Calculated properties

## Pb₂CdS₃ (P3̄m1, trigonal)
DD-r2SCANH results
calculated widest gap near the Fermi level: 1.441 eV
calculated gap between filled and empty levels: 1.441 eV

## ordered Ge₀.₁₂₅Si₀.₈₇₅ (Pmn2₁, orthorhombic), neutral vacancy on the Si sublattice (VSi) (site 7 of 7), 32-atom cell, Si-rich
HSE06 results
remark: doubtful: it includes the strain energy of another functional's geometry
formation energy: 3.52 eV

## Hf₅Ge₃ (P6₃/mcm, hexagonal), Ru-on-Hf substitution (RuHf) (15-fold site), 1 in 20
r2SCAN+SOC results
density of states within about 0.4 eV of the Fermi level: 0.516 states/eV per atom

## CoPtNi₂ (I4̄m2, tetragonal), neutral N in an interstitial position (Nᵢ), 32-atom cell
r²SCAN results
largest shift of a host atom: 0.172 Å

## Zr4CuC2N (R-3m)
PBEsol results
remark: without LO-TO splitting
highest zone-center phonon: 576 cm⁻¹

## ordered CdSe₀.₅Te₀.₅ (P4/nmm, tetragonal), (100) facet, 6.3 Å film
PBEsol results
surface energy: 0.55 J/m²

## ordered Y₃Sc₀.₅Al₀.₅N₄ (R3̄m, rhombohedral)
LAK results
calculated widest gap near the Fermi level: 0.801 eV
calculated gap between filled and empty levels: 0.801 eV

## TlCu₃S₂ (C2/m, monoclinic), (100) facet, 13.3 Å film
r²SCAN results
ionization energy: 4.01 eV

## MnFe₆Ge₆ (P6/mmm, hexagonal), (101̄1) facet, 11.3 Å film
PBEsol results
work function: 4.68 eV

## Ge₆Si₅C (Pm, monoclinic), P-on-Ge substitution (PGe) (site 2 of 6), 1 in 12
GFN1-xTB (tight binding) results
density of states within about 0.4 eV of the Fermi level: 0.164 states/eV per atom

## BeNaAgSiSe₄ (I4̄, tetragonal)
MVS results
hole mass (harmonic mean over directions): 1.338 m_e

## Ti₂Ir₂Au (P4/mbm, tetragonal)
HSE06 results
density of states within about 0.4 eV of the Fermi level: 0.430 states/eV per atom

## Al₂TeSe₄ (I4/m, tetragonal)
HSEsol results
calculated smallest direct gap: 2.646 eV
hole mass (harmonic mean over directions): 0.958 m_e

## cubic Laves phase NbCo₂, Li-on-Nb substitution (LiNb), 1 in 8
OFR2 results
remark: doubtful: it includes the strain energy of another functional's geometry
substitution energy: 0.80 eV

## In7P2As2Sb3 (I-4m2), Bi substituting for Sb (site 1 of 2), 1 in 6
r²SCAN results
substitution energy: 0.44 eV

## PdCrO4 (I41md)
HSE06 results
remark: doubtful: it includes the strain energy of another functional's geometry
formation energy: -1.05 eV per atom